Computed values

Within DFT-LDA, ScTe in P4/nmm (remark: doubtful: it includes the strain energy of another functional's geometry) is found to have an energy of formation of -1.20 eV/atom. Sn3Ge2C3 in R3m was studied in r2SCAN meta-GGA, where its energy of formation equals 0.74 eV/atom. BaSrZn2Sn2 in P-3m1 was studied in optB88-vdW (remark: doubtful: it includes the strain energy of another functional's geometry), where its energy of formation equals -0.56 eV/atom. Within HSE06 hybrid DFT, PtCu2Al2 in P3m1 (remark: doubtful: it includes the strain energy of another functional's geometry) is found to have an energy of formation of -0.52 eV/atom. Ca3Mg3In2Ga in P-62m was studied in HSE06 hybrid DFT (remark: doubtful: it includes the strain energy of another functional's geometry), where its energy of formation equals -0.37 eV/atom. Sc4Pt2CuZn in R-3m was studied in DFT (PBEsol), where its energy of formation equals -0.81 eV/atom. Within DFT (PBEsol), SrCaAg2F8 in I422 is found to have an energy of formation of -2.52 eV/atom. Experiment gives Pt5Se4 (P21/c) a formation enthalpy of -265.4 kJ/mol (298 K). luberoite (Pt5Se4) was studied in HSE06 hybrid DFT (remark: doubtful: it includes the strain energy of another functional's geometry), where its energy of formation equals -0.44 eV/atom. Ti10Zn8AlGa in I4/mmm was studied in r2SCAN meta-GGA, where its energy of formation equals -0.28 eV/atom. YTiGe in I4/mmm was studied in DFT (PBEsol), where its energy of formation equals -0.73 eV/atom. Within DFT (PBEsol), MgZrSb2 in P-3m1 is found to have an energy of formation of -0.53 eV/atom. Zr8Cu2GaPd in P422 was studied in AM05 (remark: doubtful: it includes the strain energy of another functional's geometry), where its energy of formation equals -0.28 eV/atom. Sr4Zn3F14 in P-62m was studied in r2SCAN meta-GGA, where its energy of formation equals -3.54 eV/atom. Ga2SeSTe in Cc was studied in SG4, where its energy of formation equals -0.49 eV/atom. Hf2TiIrO8 in Cmm2 was studied in SevenNet-0 (machine-learned potential), where its energy of formation equals -2.68 eV/atom. Within r2SCAN+rVV10, FeRhS4 in P21/c (remark: doubtful: it includes the strain energy of another functional's geometry) is found to have an energy of formation of -0.60 eV/atom. Ta5Mo3 in P4/mmm was studied in MACE-MPA-0 (machine-learned potential), where its energy of formation equals -0.17 eV/atom. Within r2SCAN+SOC, Ag8SbAs2 in C2/m (remark: doubtful: it includes the strain energy of another functional's geometry) is found to have an energy of formation of 0.11 eV/atom. A sheet of WMoSe2Te2 in C2/m (1 layer) was studied in SevenNet-l3i5+D3(BJ) (machine-learned potential), where its energy of formation equals -0.27 eV/atom. Within rev-vdW-DF2, LaFI2 in P63/mmc is found to have an energy of formation of -2.74 eV/atom. Within SevenNet-l3i5 (machine-learned potential), ReB2-type RuB2 is found to have an energy of formation of -0.31 eV/atom. SrZnBiSb in I4/mmm was studied in DFT (PBEsol), where its energy of formation equals -0.54 eV/atom. Within r2SCAN+D3(BJ)-ATM, SrAlSi2 in P-3m1 is found to have an energy of formation of -0.38 eV/atom. Experimentally, SnS (Pnma) has a formation enthalpy of -100 kJ/mol (298 K). Within HSE06 hybrid DFT, SnS in P4/nmm (remark: doubtful: it includes the strain energy of another functional's geometry) is found to have an energy of formation of -0.33 eV/atom.